Calculated properties

[r²SCAN] trigonal TiVI₆(2-1-11) (space group P-31m): surface energy = 0.1 J/m2
[RPBE] hexagonal Pd₂Ge(11-21) (space group P-62m): adsorption energy of H by RPBE = -0.28 eV, adsorption energy of OH by RPBE = 0.31 eV, adsorption energy of H less that of OH by RPBE = -0.59 eV
[r²SCAN] orthorhombic Zr₁₆Ge₁₆H (space group Pmm2), no spin: computed band gap = 0.0 eV
[r²SCAN] tetragonal PtCd₈Zn₇Si₁₆P₃₂ (space group I-4): density = 3.88 g/cm³, energy above competing phases = 40 meV/atom, cohesive energy = 3.56 eV/atom
[r²SCAN] monoclinic La₂N₂S (space group C2/c): bulk modulus = 91 GPa
[r²SCAN+rVV10] cubic Sc₂RuAu (space group Fm-3m): net moment = 0.0 μB/atom
[r²SCAN] BaGe3O4 (space group P-62c): shear modulus = 24 GPa, Young's modulus = 62 GPa
[r²SCAN+rVV10] monoclinic Li₂Mg₃Cl₈ (space group C2/m): volume = 21 Å³/atom
[r²SCAN+U] orthorhombic MnFeSiO₄ (space group Pnma): largest atomic moment = 4.25 μB, magnetisation = 0.00 T, lead of parallel spins over the best other order = -22 meV per magnetic atom
[r²SCAN+rVV10] tetragonal Ba₄In₂O (space group I4₁/amd): bulk modulus = 34 GPa
[HSE] PbMgO3 (space group R3c): computed least direct gap = 2.20 eV, computed band gap with spin-orbit coupling = 2.18 eV, density = 7.77 g/cm³, energy above competing phases = 4 meV/atom
[GW (G₀W₀@r²SCAN)] double perovskite La₂MgTiO₆, start: r²SCAN: computed band gap = 5.6 eV
[r²SCAN+rVV10] cubic Si₇C (space group P-43m): net moment = 0.0 μB/atom
[r²SCAN] orthorhombic Hf₃Cu₄Ga₄ (space group Immm), V_Hf×, Hf-rich: defect formation energy = 3.2 eV
[r²SCAN+rVV10] La2TeI2 (space group R-3m): shear modulus = 9 GPa, Young's modulus = 25 GPa
[HSE] BaSr2CoO5 (space group I4/mcm): computed least direct gap = 1.98 eV, density = 5.41 g/cm³, energy above competing phases = -5 meV/atom
[HSE] rhombohedral Sr₂TeS (space group R-3m): computed band gap = 2.4 eV
[r²SCAN] tetragonal NiAl₂ (space group I4/mmm): shear modulus = 77 GPa, Young's modulus = 192 GPa
[r²SCAN] cubic Ba₃MgO (space group Pm-3m): elongation of the equilibrium shape = 1, flatness of the equilibrium shape = 1, share of the equilibrium shape on its main form of face = 55 %, mean surface energy of the equilibrium shape = 0.396 J/m², formation energy of a 5 nm particle = -1.017 eV per atom, sphericity of the equilibrium shape = 0.98
[r²SCAN] ScSnH (space group Cmcm), (041) surface: work function = 3.9 eV
[r²SCAN] AgMg2GaS4 (space group Pmn21): density = 3.32 g/cm³, energy above competing phases = 11 meV/atom, cohesive energy = 3.76 eV/atom
[r²SCAN] rhombohedral Ti₄Rh₃ (space group R-3): bulk modulus = 190 GPa
[r²SCAN] A15 V₃As(111) (space group Pm-3n): work function = 3.9 eV
[r²SCAN] monoclinic Co₅Ga (space group C2/m), Nᵢ: binding energy of one added N atom = -0.72 eV, volume that one added N atom takes up = 3.3 Å³, change of the cell's net moment with one N atom added = -2.41 μB